Computed values

[r²SCAN+rVV10] rhombohedral AlPO4 in R-3: formation energy = -2.85 eV per atom [experimental value: AlPO4 (hexagonal, P3121): formation enthalpy = -1734 kJ/mol (298.15 K)]
[r²SCAN] monoclinic Li6GaAl(O2)8 in C2/m: volume = 8.7 Å³ per atom